Zr₂CN in No. 123, +3% uniaxial strain along [001]; PBEsol (remark: without LO-TO splitting); highest-frequency Γ mode without LO–TO splitting 530 cm⁻¹
AgAu2Pt in F-43m, on the lattice of AgAu2In; PET-MAD-S 1.6 (machine-learned potential) (remark: without LO-TO splitting); highest-frequency Γ mode without LO–TO splitting 115 cm⁻¹